Q: What does r2SCAN meta-GGA give for Si-site As at the coincidence heterointerface of NiSi2(111) and cubic (3C) SiC(111) with both surfaces terminated by Si (most stable site, solute coverage 1 atom per 1.13 nm², 9:13 coincidence cell, 13.9° rotation, SiC strained 2.9% and 2.9%) (remark: an idealized interface, with no sites tried inside the SiC)?
A: The minimum As-Ni distance from the solute is 2.34 Å, the minimum As-Si distance from the solute is 2.36 Å, the As solute charge from Bader analysis is -0.62 e, the Hirshfeld magnetic moment of the As solute is 0.00 μB and the Voronoi volume of the As solute is 16.5 Å3.